hydrogenated a-SiC containing 42 atom % H (Si40C44H60 supercell), reaction Si-H + HF → Si-F + H2 of one molecule with one Si-H bond, at one 1.5 Å bond picked for a low product, with the attacked Si bonded to 1 H and 3 C, and the leaving H to 1 Si, before the molecule comes
functional: r2SCAN+rVV10
remark: the glass is a bond-switching model
net charge on the attacked Si by Bader partitioning: 2.72 e
Bader charge q(H) of the leaving atom: -0.68 e

hydrogenated amorphous silicon carbonitride (SiCN:H) with 39% H (modelled as Si36N22C28H54), reaction Si-N + HF → Si-F + H-N of one molecule with one Si-N bond, at one 1.77 Å bond picked for a low transition state, with the attacked Si bonded to 1 H and 3 N, and the leaving N to 1 H and 2 Si at angles of 114° and 126° to the bond, at the transition state
functional: r2SCAN+rVV10
remark: the glass is a bond-switching model; the highest of 2 saddles
net charge on the attacked Si by Bader partitioning: 2.94 e
Bader charge q(N) of the leaving atom: -1.70 e
net atomic charge of the molecule's F from Bader analysis: -0.84 e
net Bader charge on the transferring H: 0.51 e

amorphous Si4O5N2, reaction Si-O + NH3 → Si-NH2 + H-O of one molecule with one Si-O bond, at one 1.62 Å bond picked as typical, with the attacked Si bonded to 3 O and 1 N, and the leaving O to 2 Si at an angle of 124° to the bond, with the molecule beside it, before it reacts
functional: r2SCAN+rVV10
remark: a learned potential made the glass
net charge on the attacked Si by Bader partitioning: 3.24 e
Bader charge q(O) of the leaving atom: -1.63 e
net atomic charge of the molecule's N from Bader analysis: -1.18 e
net Bader charge on the transferring H: 0.39 e

hydrogenated amorphous silicon nitride (SiN:H) with 20% H (modelled as Si44N62H26), reaction Si-N + CH3OH → Si-OCH3 + H-N of one molecule with one Si-N bond, at one 1.79 Å bond picked for a low transition state and for a low product, with the attacked Si bonded to 1 H and 3 N, and the leaving N to 1 H and 2 Si at angles of 109° and 136° to the bond, with the molecule beside it, before it reacts
functional: r2SCAN+rVV10
remark: the glass is a bond-switching model
net charge on the attacked Si by Bader partitioning: 3.04 e
Bader charge q(N) of the leaving atom: -1.90 e
net atomic charge of the molecule's O from Bader analysis: -1.34 e
net Bader charge on the transferring H: 0.66 e

bridged organosilica glass (SiCOH) with 25% CH2 and 75% O bridges (simulated as Si32C16O48H32), reaction Si-C + HF → Si-F + H-C of one molecule with one Si-C bond, reactant state with the molecule at one bond selected as typical: 1.86 Å long, 2 O and 2 C on the attacked Si, 2 H and 2 Si on the outgoing C, whose other bonds lie at 107°, 110° and 115° to it
functional: r2SCAN+rVV10
remark: the glass is a bond-switching model
net charge on the attacked Si by Bader partitioning: 3.04 e
Bader charge q(C) of the leaving atom: -1.44 e
net atomic charge of the molecule's F from Bader analysis: -0.80 e
net Bader charge on the transferring H: 0.74 e

organosilicate glass (SiCOH) with CH3/Si = 2/3 (Si27C18O45H54 model), reaction Si-CH3 + H2O → Si-OH + CH4 of one molecule with one Si-CH3 bond, saddle-point configuration for scission of one 1.84 Å bond selected as typical, 3 O and 1 C on the attacked Si, 3 H and 1 Si on the outgoing C, whose other bonds start at 109°, 110° and 113° to it
functional: r2SCAN+rVV10
remark: the glass is a bond-switching model
net charge on the attacked Si by Bader partitioning: 3.19 e
Bader charge q(C) of the leaving atom: -0.64 e
net atomic charge of the molecule's O from Bader analysis: -1.39 e
net Bader charge on the transferring H: 0.55 e

amorphous SiO2 with one OH group to six Si (modelled as Si36O75H6), reaction Si-O + H2O → Si-OH + H-O of one molecule with one Si-O bond, at one 1.64 Å bond picked for a low transition state, with the attacked Si bonded to 4 O, and the leaving O to 2 Si at an angle of 120° to the bond, in the product
functional: r2SCAN+rVV10
remark: the glass is a bond-switching model
net charge on the attacked Si by Bader partitioning: 3.27 e
Bader charge q(O) of the leaving atom: -1.51 e
net atomic charge of the molecule's O from Bader analysis: -1.48 e
net Bader charge on the transferring H: 0.69 e

densified SiO2 glass, reaction Si-O + HF → Si-F + H-O of one molecule with one Si-O bond, TS structure for a 1.63 Å scissile bond chosen as representative, where the attacked silicon has 4 O ligands and the leaving oxygen binds 2 Si at 148° to the bond
functional: r2SCAN+rVV10
remark: the glass is a bond-switching model
net charge on the attacked Si by Bader partitioning: 3.26 e
Bader charge q(O) of the leaving atom: -1.56 e
net atomic charge of the molecule's F from Bader analysis: -0.80 e
net Bader charge on the transferring H: 0.68 e

OSG (SiCOH) with one methyl group per Si atom (modeled as Si22C22O33H66), reaction Si-O + NH3 → Si-NH2 + H-O of one molecule with one Si-O bond, at one 1.63 Å bond picked as typical, with the attacked Si bonded to 3 O and 1 C, and the leaving O to 2 Si at an angle of 148° to the bond, before the molecule comes
functional: r2SCAN+rVV10
remark: the glass is a bond-switching model
net charge on the attacked Si by Bader partitioning: 3.15 e
Bader charge q(O) of the leaving atom: -1.65 e

amorphous SiOₓ with x = 1.5 (modelled as Si44O66), reaction Si-Si + NH3 → Si-NH2 + H-Si of one molecule with one Si-Si bond, at one 2.34 Å bond picked as typical, with the attacked Si bonded to 2 O and 2 Si, and the leaving Si to 4 Si at angles of 96°, 97° and 104° to the bond, with the molecule beside it, before it reacts
functional: r2SCAN+rVV10
remark: the glass is a bond-switching model; other bonds change too
net charge on the attacked Si by Bader partitioning: 1.46 e
Bader charge q(Si) of the leaving atom: 0.21 e
net atomic charge of the molecule's N from Bader analysis: -1.33 e
net Bader charge on the transferring H: 0.46 e

H12Si108 model of a-Si:H with 10% H, reaction Si-H + H2 → Si-H + H2 of one molecule with one Si-H bond, at one 1.5 Å bond picked as typical, with the attacked Si bonded to H at 1.50, Si at 2.33, Si at 2.35 and Si at 2.48 Å, and the leaving H to 1 Si, with the molecule beside it, before it reacts
functional: r2SCAN+rVV10
remark: a learned potential made the glass
net charge on the attacked Si by Bader partitioning: 0.61 e
Bader charge q(H) of the leaving atom: -0.62 e
partial charge (Bader) on the attacking H of the molecule: -0.03 e
net Bader charge on the transferring H: 0.00 e

amorphous SiCN:H dielectric whose H atomic fraction is 21% (represented by Si46N32C26H28), reaction Si-C + H2O → Si-OH + H-C of one molecule with one Si-C bond, at one 1.92 Å bond picked as typical, with the attacked Si bonded to 1 H, 1 N and 2 C, and the leaving C to 4 Si at angles of 97°, 111° and 119° to the bond, before the molecule comes
functional: r2SCAN+rVV10
remark: the glass is a bond-switching model
net charge on the attacked Si by Bader partitioning: 2.80 e
Bader charge q(C) of the leaving atom: -2.66 e

methylated silica glass (SiCOH) with three Si atoms per methyl group (simulation cell Si30C10O55H30), reaction Si-O + NH3 → Si-NH2 + H-O of one molecule with one Si-O bond, initial state with the molecule next to one 1.62 Å bond chosen for a low-lying TS, where the attacked Si has 4 O neighbors and the leaving O has 2 Si, at 122° to that bond
functional: r2SCAN+rVV10
remark: the glass is a bond-switching model; the starting state may be no true minimum
net charge on the attacked Si by Bader partitioning: 3.26 e
Bader charge q(O) of the leaving atom: -1.63 e
net atomic charge of the molecule's N from Bader analysis: -1.19 e
net Bader charge on the transferring H: 0.41 e

H-containing amorphous SiOCN (11 at.% H, simulated as Si40O40N18C10H14), reaction Si-C + H2O → Si-OH + H-C of one molecule with one Si-C bond, at one 1.88 Å bond picked as typical, with the attacked Si bonded to 2 O, 1 N and 1 C, and the leaving C to 2 H and 2 Si at angles of 106°, 106° and 129° to the bond, before the molecule comes
functional: r2SCAN+rVV10
remark: the glass is a bond-switching model
net charge on the attacked Si by Bader partitioning: 3.11 e
Bader charge q(C) of the leaving atom: -1.49 e